Task: estimate the transition-state theory on rev-vdW-DF2//r²SCAN+rVV10 result for the reaction HfCl4 → HfCl3* + Cl* at a full inhibitor layer of isopropanol (bound by iPrOH + OH* → C3H7O* + H2O; 5.0 per nm²) on a-HfO2 slab with 6.7 surface OH per nm² (in-plane cell area 1.19 nm², pressure of the gas 10 Pa) (remark: not checked against measurements; from a constrained structure, not a true saddle; includes a rearrangement of the surface; one patch of a glass that a learned potential made; other bonds change too; the product can fall back, so it assumes a further step that takes 1 s; with estimated vibrations).
Answer: log10 of the net turnover frequency in s⁻¹ at 150 °C, neglecting competing reactions -14.1, log10 of the net turnover frequency in s⁻¹ at 250 °C, neglecting competing reactions -11.7 and log10 of the net turnover frequency in s⁻¹ at 350 °C, neglecting competing reactions -10.2